Simulation summary

Q: What does GGA-PBE give for Hf2ZrBC2 (P3m1) (+2% uniaxial strain along [0001], other dimensions held)?
A: The electronic density of states near the Fermi level (within about 0.2 eV) is 0.237 states/eV per atom, the elastic strain energy is 5.468 meV/atom and the axial stress under uniaxial loading (tensile positive) is 6.595 GPa.

Q: What does GGA-PBE give for GaAl3N4 (P3m1) (-1.5% biaxial strain in the (0001) plane)?
A: The elastic strain energy is 7.086 meV/atom and the avg. in-plane stress (+ = tension) is -6.881 GPa.

Q: What does GGA-PBEsol give for Co3Ge2 (P-6m2) (+0.75% uniaxial strain along [0001])?
A: The electronic density of states near the Fermi level (within about 0.2 eV) is 0.968 states/eV per atom, the spin polarization around the Fermi energy is -33.43 %, the maximum spin magnetic moment on a single atom is 0.803 μ_B, the elastic strain energy is 0.708 meV/atom and the axial stress under uniaxial loading (tensile positive) is 2.342 GPa.

Task: estimate the r²SCAN result for MnRh (Pm-3m) (+2% biaxial strain in the (001) plane).
Answer: net spin moment 2.11 μB per atom

Q: What does DFT-LDA give for orthorhombic stannous fluoride?
A: The calculated minimum direct energy gap is 3.682 eV.

Q: What does r2SCAN+D3(BJ) give for In2Ga2N3As (P3m1)?
A: The lattice parameter a is 3.220 Å, the unit-cell edge length c is 14.35 Å, the D_calc is 6.265 g/cm3, the avg. NN distance rNN is 2.076 Å, the distance from nitrogen to the closest atom in its first coordination shell is 1.941 Å and the longest N–X distance (X = first-shell neighbor) is 2.168 Å.

Task: estimate the DFT-LDA result for Ge3Si (P3m1) (+1.5% biaxial strain in the (0001) plane) (remark: without LO-TO splitting).
Answer: highest optical phonon frequency at Γ 398 cm^-1

Q: What does rev-vdW-DF2 give for InBN2 (R32) (at 8 GPa)?
A: The electronic density of states near the Fermi level (within about 0.4 eV) is 0.120 states/eV per atom.